Crystal	Symmetry	Case	Method	Remark	Result
Pb3S2Se	P21/m	-	HSE12s	-	calculated VBM–CBM gap 0.79 eV
In2AlP3	#36	(110) surface, 11.9 Å film	mBEEF	doubtful: it includes the strain energy of another functional's geometry	surface energy σ 0.63 J m-2
Co2CuSn4	#166	-	MACE-MPA-0 (machine-learned potential)	-	ΔH_f -0.04 eV/atom
Mo2VSe2Te4	#156	neutral Se antisite on the Te site (Se_Te) (site 1 of 4), 36-atom cell, from the pure elements	DFT-LDA	doubtful: it includes the strain energy of another functional's geometry	E_form -0.54 eV
Y4Ga3Al	#25	neutral Al antisite on the Y site (AlY) (next to 2 Al and 5 Ga), 32-atom cell	r2SCAN meta-GGA	-	density of states within about 0.4 eV of the Fermi energy 0.661 states/eV per atom
ScCo	Pm-3m	(110) surface, 10.9 Å film	DFT-LDA	-	maximum local spin moment 0.001 μ_B
Li3PSO3	#8	-	TASK	doubtful	m_h* (harmonic average over directions) 2.177 m0
YBiO4	C2/c	(010) surface, 11.0 Å film	r²SCAN+D3(BJ)	-	surface energy σ 1.62 J m-2
CuAg2InTiSe4	P-42m	-	DFT (PBEsol)	-	calculated VBM–CBM gap 1.09 eV
SrCu2Si2	#139	(100) surface, 4.1 Å film	PET-OMat-S (machine-learned potential)	-	surface energy σ 0.94 J m-2
K2TlPO4	#44	-	r²SCAN+D4	doubtful	CBM effective mass 1.12 m0
BaMg2Sn2	#129	-	DFT-LDA	-	calculated VBM–CBM gap 0.00 eV